First-principles data

| Formula | Space group | Theory | Spin splitting between the valence band edges [eV] | Absolute difference between majority- and minority-spin CBM energies [eV] |
|---|---|---|---|---|
| C10H13CuN3O7 | P-1, No. 2 | r²SCAN+rVV10 | 0.12 | 0.89 |